DFT results

free-standing (101) slab of polar orthorhombic (Pca21) HfO2 with 8 cation layers, polar axis c, at -1.5% biaxial strain, bare, faces named by its polarization as cut by LDA on r²SCAN+rVV10 geometries (remark: not checked against measurements) => ΔE_bulk of the parent crystal at the same strain vs. the strain-free m-phase (P21/c) 49.6 meV per cation
amorphous InGaZnO4 (a-InGaZnO4), O atom (bonded to 1 In and 2 Ga; 3.41 Å from the defect) at an O vacancy (charge +2; the missing O was bonded to 2 Ga and 1 Zn; nearest metals Ga at 2.3 Å, Zn at 2.6 Å, Ga at 3.0 Å, Ga at 3.4 Å and Zn at 3.4 Å) by LAK on r²SCAN geometries (remark: such values missed their lab check; a learned potential made the glass) => C_Q (e²qQ/h) of ¹⁷O 3.64 MHz
TiO2 (anatase, (101) surface, no adsorbates), ordered monolayer of the thiol C11H24S (R-SH → RS* + H*, R = undecyl, H* on a surface anion), 2.58 molecules per nm², 1 per cell by rev-vdW-DF2 (remark: this kind of calculation missed its lab check; such changes were mostly too negative; protons moved, so the layer isn't quite the equation's product) => surface-dipole contribution to the work function change on coating (vacuum-level step, no band bending) -1.32 eV
the reaction Zn(Me-amd)* → Zn* + Me-amd* on Cu(111), Me-amd: N,N'-dimethylacetamidinate by optB88-vdW//rev-vdW-DF2 (remark: this method puts whole depositions too far uphill) => reaction energy with each species adsorbed separately 0.00 eV
gas-phase reaction AsH2Et → AsH + C2H6 by r²SCAN-D4//PBE0-D3(BJ) (remark: not checked against measurements; the products need a change of spin) => one-step enthalpy of the transition state relative to the reactants at 298 K 198.8 kJ/mol
reactant complex of the gas-phase abstraction Ir(EtCp)(cod) + OH → Ir(cyclo[C(CH2CH2)CHCHCHCH])(cod) + H2O, doublet; cod: 1,5-cyclooctadiene by ωB97X-D3(BJ) => C-H bond length (bond that breaks during the reaction) 1.10 angstrom, C-H MBO (bond broken on reaction) 0.97, r_O–H (bond formed during the reaction) 2.55 angstrom, O-H MBO (bond formed on reaction) 0.00
*Rh(CH2CHCH2)3 + *H → *Rh(CH2CHCH2)2 + *CH3CHCH2 on Rh(111) by r²SCAN+rVV10//rev-vdW-DF2 (remark: the same calculation in rev-vdW-DF2 missed its lab check; only an estimate, as no saddle converged; the slab's lower magnetic state isn't used) => E_act vs. separately adsorbed reactants 0.56 eV
hexagonal La2O3, La vacancy, charge 0, spin 1/2, about C1 symmetry, nucleus: O with 1 O at 1.33 Å and 2 La at 2.63 to 2.84 Å, part of the defect and with the most spin by HSE06 (remark: a lower, rearranged state exists; the state is in doubt) => oxygen-17 hyperfine interaction tensor eigenvalue closest to zero 53.4 MHz, oxygen-17 hyperfine interaction tensor eigenvalue with the middle absolute value 56.6 MHz, principal component of A(¹⁷O) with the largest absolute value -238 MHz, core-polarisation term of the isotropic ¹⁷O HFCC 81.3 MHz
reaction SeOBr(g) + e⁻ → SeO⁺(g) + Br(g) + 2e⁻ by PBE0-D3(BJ)//ωB97X-D3(BJ) (remark: not checked against measurements) => thermochemical reaction threshold ΔE(0 K) 12.05 eV
clean α-Al2O3(0001), Cl atom (bonded to Si; one of 3 alike) of intact adsorbed SiCl4, coverage 0.73 per nm² by r²SCAN+rVV10 (remark: at best metastable, as a reacted form is lower) => Cl–Si bond length 2.00 angstrom, height above the topmost non-hydrogen atom of the adsorbate-free surface 2.9 angstrom
a 5-layer stack of MoS2 in AbA BcB CbC BcB CaC stacking, sites lettered from the bottom, anions in capitals by LDA (remark: not checked against measurements) => lattice constant a (taken from the isolated layer and kept fixed) 3.120 angstrom, dipole potential step (upper vacuum relative to lower vacuum) -166.9 mV, perpendicular 2D polarization P_⊥ (positive from bottom to top) -1.478 pC/m
W (110), bare, reaction Hf(MeCp)2Me(OMe) → C14H19HfO* + H* (by C-H scission; Hf(MeCp)2Me(OMe) = methoxo(methyl)bis(methylcyclopentadienyl)hafnium) at a full inhibitor layer of 3-hexyne (bound by hexyne → C6H9* + ½ H2; 3.4 per nm²), 1.48 nm² cell by r²SCAN+rVV10 => Bader charge of the reacting W atom at the transition state 0.11 e, Bader charge of the reacting C atom at the transition state 0.66 e, Bader charge of the reacting H atom at the transition state -0.35 e